Simulation summary

wurtzite zinc oxide, N–S defect pair (NO–SO), charge 0, spin 1/2, about Cs symmetry, nucleus: Zn with 3 O at 1.96 to 1.99 Å and 1 N at 1.97 Å, 1.97 Å from the atom with the most spin, mean of 2 alike; PBEsol on HSE06 geometries; quadrupole coupling eQVzz/h of ⁶⁷Zn: 6.58 MHz; net spin on the atom (in its Voronoi cell): 0.035 electrons